DFT results

crystal, space group, functional, mean electron mass [electron masses]
triclinic BeCdGeO3S, #1, hybrid DFT (HSE06), 0.30
hexagonal O9Pb3SrTa2, #176, DFT-PBEsol, 3.19
monoclinic BaO6ScSrTa, #8, DFT (r2SCAN), 0.65
tetragonal Al2Se4Te, #87, LDA+SOC, 0.62